At the transition-state theory on r2SCAN+rVV10 with RPBE's prefactor level, an Os monomer on Fe(100) (remark: this method missed its lab check on barriers; the prefactor is assumed, and may be tenfold off) shows a per-path rate constant for adatom exchange with a surface atom at 25 °C of 0.0019 s⁻¹, a per-path rate constant for adatom exchange with a surface atom at 100 °C of 2.2 s⁻¹, a per-path rate constant for adatom exchange with a surface atom at 250 °C of 6500 s⁻¹ and a per-path rate constant for adatom exchange with a surface atom at 400 °C of 550000 s⁻¹.
At the ωB97X-D3(BJ) level, the addition reaction OsO₄ + N₂H₄ → OsO₃(NH₂NH)(OH) in the gas phase (remark: a species has a lower, rearranged form) shows a Hirshfeld atomic charge q(Os) in the product of 0.87 e.
At the DFT (r2SCAN) level, an O atom (bonded to 2 In and 2 Ga; 3.07 Å from the defect) at interstitial H (charge +1; as a hydroxyl; nearest metals Ga at 2.5 Å, In at 2.7 Å, In at 2.8 Å, Ga at 3.1 Å and In at 3.1 Å) in amorphous In-Ga-O with In:Ga = 2:1 (remark: such values missed their lab check; a learned potential made the glass; includes a lasting rearrangement of the glass) shows a ¹⁷O NMR quadrupolar coupling parameter C_Q of 2.11 MHz and an EFG tensor asymmetry of 0.76.
According to DFT (r2SCAN), Sbᵢ in dimolybdenum carbide (Mo₂C) in Pbcn (remark: not checked against measurements) has a Sb defect formation energy (reference: elemental bulk Sb) of 7.37 eV.